First-principles data

MEAM (force field) predicts that Co3Pd2 in I4/mmm has an elastic constant C44 of 148.4 GPa, a Poisson's ratio (Hill average) of 0.272, a longitudinal speed of sound in a polycrystal of 6.551 km/s, a transverse speed of sound in a polycrystal of 3.664 km/s and an elastic Debye temperature of 522.6 K.

rigid-ion Morse (force field) gives rhombohedral MgGeO3 in #155 an elastic constant C44 of 87.85 GPa.

MACE-MPA-0 (machine-learned potential) predicts that Li2ZrMoO6 in R-3 has an elastic constant C44 of 85.08 GPa, a Poisson's ratio (Hill average) of 0.250, a longitudinal speed of sound in a polycrystal of 7.251 km/s, a transverse speed of sound in a polycrystal of 4.186 km/s and an elastic Debye temperature of 615.6 K.

PET-OMat-S (machine-learned potential) gives rhombohedral V3CrTe6 (vanadium chromium telluride) in #148 an elastic constant C44 of 26.89 GPa, a highest zone-centre vibration of the computed cell of 224.9 cm⁻¹, a Poisson's ratio (Hill average) of 0.331, a longitudinal speed of sound in a polycrystal of 3.319 km/s, a transverse speed of sound in a polycrystal of 1.667 km/s and an elastic Debye temperature of 190.5 K.

PET-OMat-S (machine-learned potential) gives rhombohedral TaSiC2 in #160 an elastic constant C44 of 54.25 GPa.

MACE-MPA-0 (machine-learned potential) predicts that tetragonal intermetallic Co2PdNi2 in #107 has an elastic constant C44 of 127.0 GPa, a Poisson's ratio (Hill average) of 0.287, a longitudinal speed of sound in a polycrystal of 5.918 km/s, a transverse speed of sound in a polycrystal of 3.233 km/s and an elastic Debye temperature of 469.4 K.

PET-OMat-S (machine-learned potential) predicts that rhombohedral ordered Sn0.5Si1.5GeC in #160 has an elastic constant C44 of 29.43 GPa, a Poisson's ratio (Hill average) of 0.300 and a Vickers hardness (empirical estimate) of 6.457 GPa.

PET-MAD-S 1.6 (machine-learned potential) predicts that hexagonal MoO3 (molybdenum oxide) in #191 has an elastic constant C44 of 60.73 GPa, a Poisson's ratio (Hill average) of 0.234, a longitudinal speed of sound in a polycrystal of 8.704 km/s, a transverse speed of sound in a polycrystal of 5.131 km/s and an elastic Debye temperature of 688.1 K. Experiment gives MoO3 (Pnma) a Debye temperature of 340 K (calorimetric, specific heat).

MACE-MPA-0 (machine-learned potential) predicts that tetragonal In3P2As in #119 has an elastic constant C44 of 35.62 GPa, a Poisson's ratio (Hill average) of 0.320, a Vickers hardness (empirical estimate) of 3.948 GPa, a longitudinal speed of sound in a polycrystal of 4.524 km/s, a transverse speed of sound in a polycrystal of 2.328 km/s and an elastic Debye temperature of 256.8 K.

PET-MAD-S 1.6 (machine-learned potential) predicts that trigonal NbMoN2 (niobium molybdenum nitride) in #156 has an elastic constant C44 of 214.1 GPa.

SevenNet-l3i5 (machine-learned potential) gives tetragonal MgHfAs2 (magnesium hafnium arsenide) in #122 an elastic constant C44 of 13.54 GPa, a highest zone-centre vibration of the computed cell of 211.9 cm⁻¹, a Poisson's ratio (Hill average) of 0.412, a longitudinal speed of sound in a polycrystal of 3.641 km/s, a transverse speed of sound in a polycrystal of 1.407 km/s and an elastic Debye temperature of 156.3 K.

MACE-MPA-0 (machine-learned potential) gives In2GaTe3 in P-3m1 an elastic constant C44 of 21.00 GPa and a Poisson's ratio (Hill average) of 0.298.

PBE gives tetragonal ZrO2 (zirconium oxide) in #137 an elastic constant C44 of 8.92 GPa and a Poisson's ratio (Hill average) of 0.369. In the lab, it shows a Poisson's ratio of 0.31 (298 K, partially stabilised with 3 mol% Y2O3).

PBE predicts that rhombohedral TiHfAlCuO6 in #146 has an elastic constant C44 of 53.63 GPa, a highest zone-centre vibration of the computed cell of 682.3 cm⁻¹, an energy of mixing from CuAlTi2O6 and CuAlHf2O6 in the R3 structure of 12.82 meV/atom, a Poisson's ratio (Hill average) of 0.335, a longitudinal speed of sound in a polycrystal of 6.261 km/s and a transverse speed of sound in a polycrystal of 3.117 km/s.

PET-MAD-S 1.6 (machine-learned potential) predicts that ZnInAlS4 in R3m has an elastic constant C44 of 32.06 GPa, a Poisson's ratio (Hill average) of 0.360, a longitudinal speed of sound in a polycrystal of 5.406 km/s, a transverse speed of sound in a polycrystal of 2.530 km/s and an elastic Debye temperature of 310.2 K.

MACE-MPA-0 (machine-learned potential) gives rhombohedral ordered Ge2.5Si1.5C in #160 an elastic constant C44 of 29.64 GPa, a Poisson's ratio (Hill average) of 0.312, a Vickers hardness (empirical estimate) of 5.059 GPa, a longitudinal speed of sound in a polycrystal of 5.261 km/s, a transverse speed of sound in a polycrystal of 2.752 km/s and an elastic Debye temperature of 351.7 K.

SevenNet-0 (machine-learned potential) gives trigonal Cd3SSeTe in #156 an elastic constant C44 of 10.30 GPa and a Poisson's ratio (Hill average) of 0.371.

SevenNet-l3i5 (machine-learned potential) gives trigonal Ni3Cu3Se5S in #156 an elastic constant C44 of 6.70 GPa and a highest zone-centre vibration of the computed cell of 261.2 cm⁻¹.

PET-OMat-S (machine-learned potential) gives trigonal SrCoO2 (strontium cobalt oxide) in #152 an elastic constant C44 of 26.68 GPa, a highest zone-centre vibration of the computed cell of 565.9 cm⁻¹, a Poisson's ratio (Hill average) of 0.370, a longitudinal speed of sound in a polycrystal of 5.114 km/s, a transverse speed of sound in a polycrystal of 2.323 km/s and an elastic Debye temperature of 311.1 K.

PBEsol predicts that trigonal Hg4Cd2S3Te3 in #156 (remark: doubtful) has an elastic constant C44 of 12.60 GPa and a Poisson's ratio (Hill average) of 0.376.

MACE-MPA-0 (machine-learned potential) gives rhombohedral ZnSiN2 in #160 an elastic constant C44 of 68.50 GPa.

MACE-MPA-0 (machine-learned potential) predicts that AgCuAl2 in R3m has an elastic constant C44 of 32.57 GPa, a Poisson's ratio (Hill average) of 0.351, a longitudinal speed of sound in a polycrystal of 4.685 km/s, a transverse speed of sound in a polycrystal of 2.242 km/s and an elastic Debye temperature of 300.7 K.

PET-OMAD-S (machine-learned potential) predicts that rhombohedral Hf4NbN5 (hafnium niobium nitride) in #166 has an elastic constant C44 of 204.7 GPa and a Poisson's ratio (Hill average) of 0.246.

PET-MAD-S 1.6 (machine-learned potential) gives rhombohedral ordered Ba0.5Sr0.5HfPt2Bi2 in #160 an elastic constant C44 of 26.60 GPa and a highest zone-centre vibration of the computed cell of 168.5 cm⁻¹.

SevenNet-l3i5 (machine-learned potential) gives WMoRu6 in P-6m2 an elastic constant C44 of 66.46 GPa and a Poisson's ratio (Hill average) of 0.385.

PBEsol predicts that rhombohedral ScIn3O6 (scandium indium oxide) in #146 has an elastic constant C44 of 65.68 GPa, a Poisson's ratio (Hill average) of 0.328, a longitudinal speed of sound in a polycrystal of 6.346 km/s, a transverse speed of sound in a polycrystal of 3.210 km/s and an elastic Debye temperature of 461.6 K.

MACE-MPA-0 (machine-learned potential) gives tetragonal CrZrN2 (chromium zirconium nitride) in #123 an elastic constant C44 of 72.83 GPa.

MACE-MPA-0 (machine-learned potential) predicts that rhombohedral Mn3ZnMgLiO8 in #160 has an elastic constant C44 of 46.37 GPa, a highest zone-centre vibration of the computed cell of 590.5 cm⁻¹, a Poisson's ratio (Hill average) of 0.356, a longitudinal speed of sound in a polycrystal of 6.855 km/s, a transverse speed of sound in a polycrystal of 3.239 km/s and an elastic Debye temperature of 493.9 K.

PBEsol gives rhombohedral ordered Mg0.5Zn0.5O in #160 an elastic constant C44 of 35.96 GPa, a Poisson's ratio (Hill average) of 0.354, a longitudinal speed of sound in a polycrystal of 6.631 km/s, a transverse speed of sound in a polycrystal of 3.152 km/s and an elastic Debye temperature of 463.3 K.

MACE-MPA-0+D3(BJ) (machine-learned potential) gives rhombohedral ordered ZnSn0.5Si0.25Ge0.25O3 in #146 an elastic constant C44 of 87.98 GPa, a highest zone-centre vibration of the computed cell of 731.6 cm⁻¹, a Poisson's ratio (Hill average) of 0.301, a longitudinal speed of sound in a polycrystal of 7.152 km/s, a transverse speed of sound in a polycrystal of 3.818 km/s and an elastic Debye temperature of 583.4 K.

PET-OMat-S (machine-learned potential) gives NiCuAl in P3m1 an elastic constant C44 of 55.03 GPa, a Poisson's ratio (Hill average) of 0.327, a longitudinal speed of sound in a polycrystal of 5.531 km/s, a transverse speed of sound in a polycrystal of 2.802 km/s and an elastic Debye temperature of 403.6 K.

SevenNet-l3i5 (machine-learned potential) gives tetragonal Zr5CN4 in #139 an elastic constant C44 of 105.1 GPa.